First-principles data

clean Mo(110) surface, MoO2Cl2 adsorbed on a full inhibitor layer of hexafluoroacetylacetone (enol) (bound by Hhfac → C5HO2F6* + ½ H2; 2.6 per nm²), less one molecule per cell,, 1.54 nm² cell, gas at 10 Pa by transition-state theory on rev-vdW-DF2//r2SCAN+rVV10 (remark: not checked against measurements; with estimated vibrations) → log₁₀ of the equilibrium fractional surface coverage of the undissociated molecule at 400 °C, reactions excluded 0.0
bare W(110), butyl(dimethylamino)dimethylsilane adsorbed, 1.13 nm² cell, gas at 10 Pa by transition-state theory on optB88-vdW//r2SCAN+rVV10 (remark: not checked against measurements; crowded by its periodic images) → log₁₀ of the equilibrium fractional surface coverage of the undissociated molecule at 250 °C, reactions excluded -1.9
amorphous SiO2 with 4.1 OH per nm², MoO2Cl2 adsorbed on a full inhibitor layer of trimethoxy(phenyl)silane (bound by SiPh(OMe)3 + H* → SiC8H11O2* + CH4O; 2.1 per nm²), less one molecule per cell,, 1.45 nm² cell, gas at 10 Pa by transition-state theory on ωB97M-V//r2SCAN+rVV10 (remark: not checked against measurements; one patch of a glass that a learned potential made; the reference layer relaxed to a lower form; the slab has a lower form; with estimated vibrations) → log₁₀ of the equilibrium fractional surface coverage of the undissociated molecule at 400 °C, reactions excluded -6.0
clean Ru(0001) surface, (diisopropylamino)silane adsorbed on a full inhibitor layer of aniline (bound by aniline → C6H6N* + ½ H2; 1.9 per nm²), less one molecule per cell,, 1.57 nm² cell, gas at 10 Pa by transition-state theory on optB88-vdW//r2SCAN+rVV10 (remark: not checked against measurements; with estimated vibrations) → log₁₀ of the equilibrium fractional surface coverage of the undissociated molecule at 250 °C, reactions excluded 0.0